First-principles data

We ran r2SCAN meta-GGA on Sc2Mn3Co (space group C2/m) and found that its mass per unit volume is 5.61 g/cm^3, its formation energy with respect to competing phases is 26 meV/atom, its cohesive energy E_c is 3.91 eV/atom and its Fermi-level density of states is 0.75 per eV per atom.

When trigonal Cu3AlP2 (space group P3m1) is calculated with r2SCAN+rVV10, the mass per unit volume is 5.05 g/cm^3, the formation energy with respect to competing phases is 33 meV/atom, the cohesive energy E_c is 4.14 eV/atom and the Fermi-level density of states is 0.23 per eV per atom.